DFT results

formula	symmetry	system	method	remark	result
LuNbS6	Pm	sheet, 1 layer	PBE+D3(BJ)	-	formation energy -1.1 eV/atom
ordered Bi$_{2}$Te$_{2.5}$S$_{0.5}$	-	2D form	PBE+rVV10L	doubtful: it includes the strain energy of another functional's geometry	mixing energy relative to isostructural Bi$_{2}$Te$_{3}$ and Bi$_{2}$S$_{3}$ sheets 17.61 meV per atom
cubic Laves phase TiCo$_{2}$	-	neutral point defect V$_\text{Co}$, supercell of 24 atoms	DFT-r2SCAN	-	mean outward relaxation of the nearest neighbours around the defect -0.109 angstrom; maximum atomic displacement in the host lattice 0.119 angstrom
Ga3Al5As4Sb4	P3m1	neutral Ga vacancy (site 3 of 3), 48-atom cell	DFT-PBEsol	-	mean outward relaxation of the nearest neighbours around the defect -0.259 angstrom; maximum atomic displacement in the host lattice 0.859 angstrom